Computed values

* BaAl4 (I4/mmm), -1.5% biaxial strain in the (001) plane: DFT (PBEsol) a-axis lattice constant 4.442 Å, unit-cell parameter c 11.37 Å [expt.: unstrained BaAl4 (BaAl4 type, I4/mmm): a = 4.57, c = 11.25 Å]
* HgSn3SbAs (P21/m): r2SCAN meta-GGA a-axis lattice constant 8.789 Å, b lattice parameter 4.115 Å, unit-cell parameter c 8.949 Å, crystal density 7.739 g/cm3, mean nearest-neighbour (NN) spacing 2.898 Å, interaxial angle β in the conventional cell 92.76 deg
* Heusler FeCo2Ga, Sb_Co, 1 out of 16: r2SCAN meta-GGA a-axis lattice constant 5.756 Å, mean dopant–neighbour distance over the 8 closest atoms 2.645 Å, relative change in volume per atom 4.566 %
* Ag3BiSe4 (I-42m), Hg_Ag (site 1 of 2), 1 out of 12: r2SCAN meta-GGA a-axis lattice constant 6.135 Å, unit-cell parameter c 12.15 Å, mean dopant–neighbour distance over the 4 closest atoms 2.691 Å, relative change in volume per atom 0.961 %
* C14 Be2W, Ta_W, 1 out of 12: r2SCAN meta-GGA a-axis lattice constant 4.455 Å, unit-cell parameter c 7.319 Å, mean dopant–neighbour distance over the 16 closest atoms 2.659 Å, relative change in volume per atom 0.873 %
* ScSCl (Pmmn): HSE06+D3 a-axis lattice constant 3.681 Å, b lattice parameter 5.089 Å, unit-cell parameter c 7.597 Å, crystal density 2.625 g/cm3, mean nearest-neighbour (NN) spacing 2.521 Å, average interlayer spacing 7.597 Å
* Cu2AlS3 (Cc), Pb substituting for Al, 1 in 6: r2SCAN meta-GGA a-axis lattice constant 6.505 Å, b lattice parameter 11.25 Å, unit-cell parameter c 6.456 Å, mean dopant–neighbour distance over the 4 closest atoms 2.572 Å, relative change in volume per atom 2.404 %
* Ba2Sc2O5 (P4/mmm), Y_Sc, 1 out of 8: r2SCAN meta-GGA a-axis lattice constant 4.178 Å, unit-cell parameter c 8.277 Å, mean dopant–neighbour distance over the 5 closest atoms 2.192 Å, relative change in volume per atom 1.848 %
* dimagnesium silicate (P-3m1), Ir_Mg (site 1 of 2), 1 out of 12: r2SCAN meta-GGA a-axis lattice constant 5.965 Å, unit-cell parameter c 4.767 Å, mean dopant–neighbour distance over the 6 closest atoms 2.261 Å, relative change in volume per atom 1.202 %
* TaNbCo5Ni (P4/mmm), Cu_Co (next to 8 Co and 4 Nb), 1 out of 20: r2SCAN meta-GGA a-axis lattice constant 3.644 Å, unit-cell parameter c 7.164 Å, mean dopant–neighbour distance over the 12 closest atoms 2.586 Å
* Sc6N5 (C2/m): r2SCAN meta-GGA a-axis lattice constant 5.536 Å, b lattice parameter 9.571 Å, unit-cell parameter c 5.533 Å
* YNbO4 (P2/c): DFT (PBEsol) a-axis lattice constant 5.087 Å, b lattice parameter 5.389 Å, unit-cell parameter c 5.278 Å, crystal density 5.674 g/cm3, mean nearest-neighbour (NN) spacing 1.965 Å, interaxial angle β in the conventional cell 96.07 deg [expt.: YNbO4 (C2/c): density 5.52 g/cm³]